Calculated properties

| compound | symmetry | case | method | remark | result |
|---|---|---|---|---|---|
| Sc$_2$NbB$_6$ | P6/mmm, No. 191 | applied [11$\bar{2}$0]–[1$\bar{1}$00] shear of +1.8% | DFT-LDA | - | DOS near E$_F$ (about ±0.2 eV) 0.189 states/eV per atom |
| Hf$_2$ZrSe$_4$Te$_2$ | Cm, No. 8 | pressure: 8 GPa | BEEF-vdW | - | DOS near E$_F$ (about ±0.2 eV) 0.227 states/eV per atom |
| SnReSe$_4$ | P2/m, No. 10 | - | r²SCAN+rVV10 | - | DOS near E$_F$ (about ±0.2 eV) 0.428 states/eV per atom; spin polarization near the Fermi level 17.29 %; largest atomic spin magnetic moment 1.468 μ_B |
| CsCl-type IrAl | - | biaxial ε$_∥$ = -0.75%, (111) plane | DFT-LDA | - | calculated E$_{gap}$ 0.00 eV |
| TiPt$_2$Al | P4/mmm, No. 123 | - | DFT-LDA | doubtful: it includes the strain energy of another functional's geometry | ΔH$_f$ -0.96 eV per atom |
| Ni5In2 | Cccm | -1.5% biaxial strain in the (001) plane | PET-OMat-S (machine-learned potential) | - | strain energy E$_s$ 4.226 meV per atom; average in-plane stress (tensile positive) -3.309 GPa |
| Ba$_2$PdAu$_3$Ga$_4$ | P$\bar{4}$m2, No. 115 | - | r2SCAN meta-GGA | - | DOS near E$_F$ (about ±0.2 eV) 0.487 states/eV per atom; Voigt–Reuss–Hill shear modulus 21.53 GPa; Young's modulus (Voigt–Reuss–Hill average) 58.51 GPa; C11 118.4 GPa; C12 38.03 GPa; C13 55.15 GPa |
| C$_2$H$_{12}$N$_{12}$O$_4$ | C2/c, No. 15 | pressure: 4 GPa | r²SCAN+D3(BJ) | doubtful | hole effective mass (harmonic mean over directions) 8.624 m0 |
| Sr$_2$TaNO$_3$ | Immm, No. 71 | biaxial ε$_∥$ = +3%, (001) plane | PET-OMat-S (machine-learned potential) | - | strain energy E$_s$ 22.13 meV per atom; average in-plane stress (tensile positive) 7.357 GPa |
| NiCo3Ge3Si | R3 | - | r2SCAN meta-GGA | - | unit-cell edge length a 6.439 Å; unit-cell parameter c 7.857 Å; density 8.502 g/cc; average nearest-neighbor distance 2.348 Å; min. Ge–1NN distance 2.357 Å; distance from Ge to its farthest first-shell neighbor 2.846 Å |
| BaPbSn$_2$O$_6$ | Amm2, No. 38 | biaxial ε$_∥$ = -1%, (001) plane | r2SCAN meta-GGA | - | average volume per atom 13.8 Å³ per atom |
| TaAlCo$_3$Cu | R3m, No. 160 | - | GGA-PBEsol | - | calculated E$_{gap}$ 0.00 eV |
| Cu$_2$MoSe$_4$ | I$\bar{4}$2m, No. 121 | - | TASK | doubtful | m$_e$* 1.48 m0 |
| manganese sulfide | P6$_3$/mmc, No. 194 | - | GGA-PBEsol | - | magnetization M 0.00 Bohr magnetons per atom |
| Na$_2$Li$_2$CaBi$_2$ | R$\bar{3}$m, No. 166 | - | PET-MAD-S 1.6 (machine-learned potential) | without LO-TO splitting | ω$_{max}$(Γ) 336 cm⁻¹ |
| Ru$_2$Co$_2$Ni$_5$ | C2/m, No. 12 | - | r2SCAN meta-GGA | - | DOS near E$_F$ (about ±0.2 eV) 1.023 states/eV per atom; spin polarization near the Fermi level -21.07 %; largest atomic spin magnetic moment 1.801 μ_B |
| Cs$_3$SeO$_4$F | I4/mcm, No. 140 | - | GGA-PBEsol | - | Voigt–Reuss–Hill shear modulus 12.91 GPa; Young's modulus (Voigt–Reuss–Hill average) 33.16 GPa; C11 37.20 GPa; C12 16.62 GPa; C13 20.23 GPa |
| CoRh$_3$Cu$_4$Al$_8$ | Imm2, No. 44 | - | GGA-PBEsol | - | average volume per atom 12.9 Å³ per atom |
| Ir$_3$Cu$_2$ | R$\bar{3}$m, No. 166 | - | r2SCAN meta-GGA | - | unit-cell edge length a 2.690 Å; unit-cell parameter c 32.11 Å; density 17.42 g/cc; average nearest-neighbor distance 2.633 Å |
| Mn2Pd12BiSb | I4/mmm | no spin | revTPSS | doubtful: it includes the strain energy of another functional's geometry | total energy relative to the ferromagnetically initialized calculation 2161 meV per Mn atom |
| ordered Cs$_{0.4}$Na$_{0.2}$Li$_{0.4}$Br | P1, No. 1 | P1 ordering | PET-OMat-S (machine-learned potential) | - | average volume per atom 34.5 Å³ per atom |
| Na2VS2F | C2/m | at 4 GPa | PBEsol+DMFT | - | calculated E$_{gap}$ 0.00 eV |
| SrLi$_2$SiTe$_4$ | I222, No. 23 | - | PET-MAD-S 1.6 (machine-learned potential) | - | minimum optical phonon frequency ω$_{min}$ at the Γ point (imaginary modes negative) 53.35 cm⁻¹ |
| ZrTaNbSb | I4/mmm, No. 139 | - | SOGGA | - | average volume per atom 19.2 Å³ per atom |
| Cs$_4$MgAs$_2$ | R$\bar{3}$m, No. 166 | - | SevenNet-0 (machine-learned potential) | - | ΔH$_f$ -0.39 eV per atom |
| Co$_3$Al$_2$Se$_6$ | R3, No. 146 | ++− spin pattern | r2SCAN meta-GGA | doubtful | ΔE with respect to the parallel-spin start -120.9 meV per Co atom |
| silicon pyrophosphate | P6$_3$/m, No. 176 | - | HSE06 hybrid DFT | - | calculated minimum direct band gap 8.258 eV |
| lutetium niobate | I4$_1$/amd, No. 141 | - | HSE06 hybrid DFT | - | density 6.496 g/cc; average nearest-neighbor distance 1.900 Å; unit-cell edge length a 7.166 Å; unit-cell parameter c 6.609 Å; mean Nb-site bond distance (CN = 4) 1.831 Å |
| Ag$_5$NiSn$_2$ | R3m, No. 160 | - | GGA-PBEsol | - | calculated E$_{gap}$ 0.00 eV |
| Rh$_2$Pd$_3$ | R$\bar{3}$m, No. 166 | - | PET-OMat-S (machine-learned potential) | - | average volume per atom 14.8 Å³ per atom |
| ordered Sn$_{0.75}$Ge$_{0.25}$O$_2$ | Pmmm, No. 47 | biaxial ε$_∥$ = +0.5%, (010) plane | GGA-PBEsol | - | average volume per atom 11.6 Å³ per atom |
| Nb$_4$AlGeC$_2$ | P$\bar{6}$m2, No. 187 | - | PBEsol+DMFT | - | largest persistent d-electron local moment in the paramagnet 0.057 μ_B; largest instantaneous d-shell magnetic moment 1.698 μ_B; effective mass enhancement 1.067 |